[MACE-MPA-0 (machine-learned potential)] Fe2Ni3Pt2 in C2/m, (100) slab, 4.1 Å film: surface energy = 2.2 J/m2
[r²SCAN] Co5Pd in P-3m1, (10-10) slab, 6.6 Å film: surface energy = 2.2 J/m2
[r²SCAN] Y2NiZn in P4/mmm, (110) surface, 12.1 Å film: surface energy = 1.2 J/m2
[SG4] MoTa8 in I4/mmm, (110) slab, 13.9 Å film (remark: doubtful: it includes the strain energy of another functional's geometry): surface energy = 2.7 J/m2
[r²SCAN] CNP2Ti4 in P-3m1, (11-20) slab, 4.7 Å film: surface energy = 2.2 J/m2
[r²SCAN] Al3AuLa3Si2 in P-62m, (10-10) slab, 12.5 Å film: surface energy = 0.9 J/m2
[r2SCAN+rVV10+SOC] W5Mo4 in C2/m, (100) surface, 18.9 Å film (remark: doubtful: it includes the strain energy of another functional's geometry): surface energy = 4.5 J/m2
[r²SCAN] Ge2STe in P2_1/m, (100) slab, 11.5 Å film (remark: doubtful: the cells may differ in a second way, such as a distortion that only some of them made, so their differences needn't come from the stated change): surface energy = 0.0 J/m2